Calculated properties

Calculations on gaseous Ni(Me-amd)I (Me-amd: N,N'-dimethylacetamidinate) with ωB97M-V//ωB97X-D3(BJ) yield a 2S + 1 of the lowest-energy spin state of 3.
With ωB97M-V//ωB97X-D3(BJ), we obtain for gaseous MoCpCl3 a 2S + 1 of the lowest-energy spin state of 3.
With ωB97M-V//ωB97X-D3(BJ), we obtain for gaseous Ru(acac)3 (acac: acetylacetonate) a 2S + 1 of the lowest-energy spin state of 2.
With ωB97M-V//ωB97X-D3(BJ), we obtain for gaseous Re(CH3O)F5 a 2S + 1 of the lowest-energy spin state of 2.
Calculations on gaseous Mo(CH3O)F4 with ωB97M-V//ωB97X-D3(BJ) yield a 2S + 1 of the lowest-energy spin state of 2.
Calculations on gaseous MoO(HCOO)Cl2 with ωB97M-V//ωB97X-D3(BJ) yield a 2S + 1 of the lowest-energy spin state of 2.
With ωB97M-V//ωB97X-D3(BJ), we obtain for gaseous CuF(hfac)⁻ (anion of: fluoro(hexafluoroacetylacetonato)copper) a ground-state 2S + 1 value of 1.
With ωB97M-V//ωB97X-D3(BJ), we obtain for gaseous Sc(CH3NC(CH3)NCH2)Cp2 a 2S + 1 of the lowest-energy spin state of 2.
With ωB97M-V//ωB97X-D3(BJ), we obtain for gaseous NiH(Me-amd) (Me-amd: N,N'-dimethylacetamidinate) a 2S + 1 of the lowest-energy spin state of 3.
With ωB97M-V//ωB97X-D3(BJ), we obtain for gaseous Ru(OH)F5 (remark: spin-contaminated) a 2S + 1 of the lowest-energy spin state of 3.
Calculations on gaseous WBr4Cl with ωB97M-V//ωB97X-D3(BJ) yield a 2S + 1 of the lowest-energy spin state of 2.
With ωB97M-V//ωB97X-D3(BJ), we obtain for gaseous W(C2Me2)(CO)5⁻ (in loosely held pieces, anion of: (2-butyne)pentacarbonyltungsten) a ground-state 2S + 1 value of 2.